First-principles data

Within r²SCAN, an unsupported 0.76-nm-thick nanosheet with (111) faces, made of cobalt monosilicide in P2_13 (asymmetric 12-layer slab, Co-terminated top cut 0.71 Å above the underlying Si layer, ordered O adlayer of 3 atoms nm⁻² on top, 300 K, transport direction [10-1], atom-resolved by atomic-sphere projection) (remark: magnetic here, unlike the bulk, perhaps spuriously; functionals differ widely on its moments; very sensitive to the Fermi level) is found to have a relative contribution of adsorbed oxygen to the ballistic conductance of 1.1 %, a fraction of the ballistic conductance carried by layer 1 from the top (Co) of 9.2 %, a fraction of the ballistic conductance carried by layer 2 from the top (Si) of 2.2 %, a fraction of the ballistic conductance carried by layer 3 from the top (Co) of 15.2 %, a fraction of the ballistic conductance carried by layer 4 from the top (Si) of 0.9 % and a fraction of the ballistic conductance carried by layer 5 from the top (Co) of 5.3 %.